At the DFT (r2SCAN) level, Co1 Ga1 Ge1 in No. 62 shows a principal component of the electric field gradient at the cobalt site of -2.81 ×10²¹ V/m², an EFG asymmetry parameter η at the Co site of 0.52, a magnitude of the Co quadrupole coupling constant of 28.5 MHz, a highest NQR transition frequency for Co of 5.95 MHz, a principal component of the electric field gradient at the gallium site of -8.96 ×10²¹ V/m² and an EFG asymmetry parameter η at the Ga site of 0.79.
According to r2SCAN+rVV10, Sr6SbAs2P in P21/c has a b-axis hole effective mass of 2.4 mₑ, an effective mass of holes at 13° to the bc-plane normal of 3.1 mₑ and a hole band mass in a direction inclined at 13° to [001] of 3.3 mₑ.
At the r2SCAN+rVV10 level, Cl6 In2 Np1 Rb1 in No. 146 shows a Np-site μ_spin magnitude (incl. SOC) of 3.54 μB and a total spin magnetic moment with spin-orbit coupling of 3.88 μB per formula unit.
According to r2SCAN+U, Co3 Fe1 La4 O12 in No. 2 has a bulk modulus of 179 GPa.
At the r2SCAN+U+rVV10 level, TlMnFeCl6 in P312 shows a mean Bader effective charge Q_B of Tl of 0.80 e, a mean Bader effective charge Q_B of Mn of 1.46 e, a mean Bader effective charge Q_B of Fe of 1.69 e and a mean Bader effective charge Q_B of Cl of -0.66 e.
At the DFT (r2SCAN) level, Zr5Ni in P4/mmm shows a modulus of rigidity of 39.4 GPa, a Young's modulus of 105 GPa, a Poisson's ratio ν of 0.33, a D_calc of 6.83 g cm⁻³, a bulk modulus −V(∂P/∂V) of 103 GPa and a universal anisotropy index A^U of 0.74.
According to DFT (r2SCAN), Mg4 Pd1 Rh1 Si2 in No. 187 has an orbital-resolved DOS at E_F for Rh 4d (eV⁻¹ per Rh atom) of 0.21, an orbital-resolved DOS at E_F for Pd 4d (eV⁻¹ per Pd atom) of 0.10 and an orbital-resolved DOS at E_F for Si 3p (eV⁻¹ per Si atom) of 0.29.
At the DFT (r2SCAN) level, Al4 C5 Hf2 in No. 166 shows a bulk resistivity times mean free path along the axis where the product is largest of 114 ×10⁻¹⁶ Ω m².
At the DFT (r2SCAN) level, Al1 Ga5 In2 in No. 2 shows a formation energy from the elements of 0.10 eV atom⁻¹.
At the DFT (r2SCAN) level, Ru5Al4Ge in P4/mmm shows a principal component of the electric field gradient at the germanium site of -1.44 ×10²¹ V/m², an EFG asymmetry parameter η at the Ge site of 0.00, a magnitude of the Ge quadrupole coupling constant of 6.82 MHz and a highest NQR transition frequency for Ge of 1.14 MHz.
According to r2SCAN+rVV10, Br12 C1 Sc7 in No. 146 has a m_e* in the ab plane of 12 mₑ and a conduction-band effective mass along c of 8.5 mₑ.
According to DFT (r2SCAN), Ga3 Ni1 Rh2 Sc3 in No. 189 has a real permittivity ε′ at 633 nm of 2.9 and an ε″(633 nm) of 14.